Computed values

## B at the Σ13 (510)[001] symmetric tilt grain boundary in bcc W, 1.3 solute atoms per nm²
r²SCAN results
remark: this method missed its lab check
most negative segregation energy among the sites, from the most stable site in bulk W (negative = attractive): -4.81 eV